Simulation summary

GW (G0W0 from PBE) gives rock salt potassium bromide a computed minimum direct band gap of 6.910 eV. When it is measured, the band gap is 7.4 eV. PBE+D3(BJ) gives ordered SnS0.5Se1.5 [P-3m1] a CBM effective mass of 0.30 m_e. PW91 predicts that ordered W0.5Mo0.5O3 [P2_1] (-2.25% [010] uniaxial strain) (remark: doubtful) has a CBM effective mass of 0.57 m_e. DFT (PBEsol) predicts that Fe4Rh [R-3m] has an E_form of 0.1 eV atom⁻¹. DFT (PBEsol) gives nickel oxide [R-3m] (+3% (11-20) biaxial strain, out-of-plane dimension fixed) (remark: doubtful) a hole effective mass mh* harmonically averaged over directions of 0.986 m_e. Experimentally, unstrained NiO (rocksalt, Fm-3m) has a hole mass of 6 m_e. MACE-MPA-0 (machine-learned potential) gives K5Sr2Sb3 [I4/mmm] a volume per atom of 42 Å3/atom. r2SCAN meta-GGA gives Pb3SiO [Pm-3m] (remark: doubtful) a near-Fermi-level density of states (DOS, window half-width ≈ 0.2 eV) of 0.196 states/eV per atom. r2SCAN meta-GGA gives Cr7NaO12 [Im-3] a largest atomic spin magnetic moment of 2.990 Bohr magnetons.